First-principles data

* Ag2SiTe3 (Imm2), -0.75% uniaxial strain along [100]: PBEsol E_strained − E_unstrained 0.210 meV per atom, σ (uniaxial, tension positive) -0.297 GPa
* Pb3Ge2SSe4 (R3m): r2SCAN volume 26.4 Å³ per atom